stibnite Sb2S3 (Pnma), Cl on S's site, on the 4c site with 3 Sb neighbours at a mean 2.75 Å by DD-RSH-CAM (remark: this method missed its lab check) -> transition level (+1/-1) above E_v 1.45 eV, transition level (+1/-1) below E_c 0.36 eV
the reaction Mo(cyclo[C(CHCH3)CHCHCHCHCH])(PhEt)* → Mo(PhEt)* + cyclo[C(CHCH3)CHCHCHCHCH]* on Mo(111), PhEt: ethylbenzene by harmonic transition-state theory on RPBE//rev-vdW-DF2 (remark: an adsorbate's ring lies on the surface, and has nearly left its metal; the barrier may be too low, as DFT didn't follow the whole path) -> lg(k_fwd/s⁻¹) at 200 °C 8.2, lg(k_fwd/s⁻¹) at 300 °C 9.0, lg(k_fwd/s⁻¹) at 400 °C 9.6
tetragonal SrTiO3 (I4/mcm), W on Ti's site, charge +1, spin 1/2, about C1 symmetry, nucleus: O with 1 Ti at 1.95 Å, 1 W at 1.97 Å and 2 Sr at 2.74 to 2.76 Å, 1.97 Å from the atom with the most spin by PBEsol on HSE06 geometries (remark: some of the distortion may be the host's own) -> ¹⁷O isotropic hyperfine coupling constant 2.77 MHz, ¹⁷O dipolar hyperfine coupling T (A∥ = a_iso + 2T) -0.65 MHz, ¹⁷O nuclear quadrupole coupling e²Qq/h -1.17 MHz, spin-up minus spin-down electron count in the atom's Voronoi cell 0.015 electrons
the gas-phase protolysis Hf(CH3O)4 + HCOOH → Hf(CH3O)3(HCOO) + CH3OH by r2SCAN-D4//ωB97X-D3(BJ) (remark: the same calculation in ωB97M-V missed its lab check on transition metals' reaction enthalpies) -> enthalpy of reaction at 298 K -34.6 kJ mol⁻¹